Computed values

crystal	case	method	remark	result
amorphous In-Zn oxide (In:Zn = 5:1)	O atom (neighbours In at 2.10 Å (which has 5 O), In at 2.12 Å (5 O), In at 2.30 Å (6 O), In at 2.31 Å (5 O); 2.43 Å from the defect) at an O vacancy (charge 0; the missing O was bonded to 4 In; nearest metals In at 1.9 Å, In at 2.3 Å, In at 2.5 Å, In at 2.7 Å and Zn at 3.1 Å), 1 eV broadening, energy scale calibrated to ZnO's measured peak	r2SCAN with half a core hole	such values missed their lab check; a learned potential made the glass; it may ionize in a larger cell	X-ray absorption onset E_onset at the O K edge (0.25 Mb criterion) 531.07 eV; centre of gravity of the oxygen K-edge X-ray absorption spectrum over 528–548 eV 538.10 eV; O K-edge XANES peak energy (peak 1 of 3) 533.2 eV; position of the 2nd of 3 oxygen K-edge absorption peaks 535.7 eV; photon energy at the 3rd of 3 O K-edge absorption maxima 539.3 eV
reaction Sc(cyclo[C(CH2)CHCHCHCH])(MeCp)* → Sc(MeCp)* + cyclo[C(CH2)CHCHCHCH]* on Sc/Si-terminated ScSi(010) (axes c < a < b)	-	rev-vdW-DF2	DFT didn't follow the whole path	length of the breaking Sc-C bond in the transition state 3.55 angstrom; TS imaginary mode frequency with a frozen slab (absolute value) 56 cm^-1; net Bader charge on the adsorbate in the activated complex -1.11 e; ZPE(TS) − ZPE(reactant state) -0.10 eV